First-principles data

Formula & Case & Method & Remark & SAM thickness (uncoated surface's top atom to molecules' top atom, H atoms excluded) [angstrom] \\
\hline
pristine Cu(110) & ordered monolayer of the carboxylic acid C13H26O2 (R-COOH → RCOO* + ½ H2, R = dodecyl), packing density 5.58 molecules/nm², 1 per supercell & rev-vdW-DF2 & this kind of calculation missed its lab check & 16.6 \\
pristine Ag(111) & ordered monolayer of the alkyne C10H18 (R-C≡CH → RCC* + ½ H2, R = octyl), packing density 4.63 molecules/nm², 1 per supercell & rev-vdW-DF2 & this kind of calculation missed its lab check & 10.4 \\
bare MgO(100) & ordered monolayer of the alcohol C18H38O (R-OH → RO* + H*, R = octadecyl, H* on a surface anion), 3.25 molecules per nm², 2 per cell & rev-vdW-DF2 & this kind of calculation missed its lab check; protons moved, so the layer isn't quite the equation's product & 15.1 \\
pristine W(110) & ordered monolayer of the phosphonic acid C7H9O3P (R-PO(OH)2 → RPO3H* + ½ H2, R = benzyl), packing density 4.72 molecules/nm², 2 per supercell & rev-vdW-DF2 & this kind of calculation missed its lab check & 8.0 \\
pristine TiN(100) & ordered monolayer of the phosphonic acid C18H39O3P (R-PO(OH)2 → RPO3H* + ½ H2, R = octadecyl), packing density 3.2 molecules/nm², 2 per supercell & rev-vdW-DF2 & this kind of calculation missed its lab check & 16.3 \\
bare hexagonal La2O3(0001) & ordered monolayer of the thiol C8H18S (R-SH → RS* + H*, R = octyl, H* on a surface anion), 2.99 molecules per nm², 2 per cell & rev-vdW-DF2 & this kind of calculation missed its lab check; includes a rearrangement of the surface & 7.9 \\
pristine Pt(111) & ordered monolayer of the phosphonic acid C12H11O3P (R-PO(OH)2 → RPO3H* + ½ H2, R = biphenyl-4-yl), packing density 3.75 molecules/nm², 1 per supercell & rev-vdW-DF2 & this kind of calculation missed its lab check & 10.5 \\
4H-SiC(0001), with one OH on each top Si atom & ordered monolayer of the aminosilane C10H17NSi (O-H* + R-SiMe2(NMe2) → O-SiMe2R* + HNMe2, R = phenyl), 3.05 molecules per nm², 2 per cell & rev-vdW-DF2 & this kind of calculation missed its lab check; on the hexagonally stacked one of this polytype's two terraces & 5.4 \\
pristine Ir(111) & ordered monolayer of the alkyne C12H5F17 (R-C≡CH → RCC* + ½ H2, R = 1H,1H,2H,2H-perfluorodecyl), packing density 2.24 molecules/nm², 1 per supercell & rev-vdW-DF2 & this kind of calculation missed its lab check & 10.4 \\
clean rutile TiO$_{2}$(110) & ordered monolayer of the sulfonic acid C10H5F17O3S (R-SO3H → RSO3* + H*, R = 1H,1H,2H,2H-perfluorodecyl, H* on a surface anion), packing density 2.09 molecules/nm², 2 per supercell & rev-vdW-DF2 & this kind of calculation missed its lab check; sensitive to the slab's thickness & 9.2 \\
pristine Ru(0001) & ordered monolayer of the carboxylic acid C7HF5O2 (R-COOH → RCOO* + ½ H2, R = pentafluorophenyl), packing density 3.97 molecules/nm², 2 per supercell & rev-vdW-DF2 & this kind of calculation missed its lab check & 8.3 \\
pristine RuAl(110) & ordered monolayer of the thiol C6H6S (R-SH → RS* + ½ H2, R = phenyl), packing density 3.99 molecules/nm², 2 per supercell & rev-vdW-DF2 & this kind of calculation missed its lab check; r2SCAN+rVV10's magnetism here may be an artefact; a ring has leant over, and binds through its carbons & 4.4 \\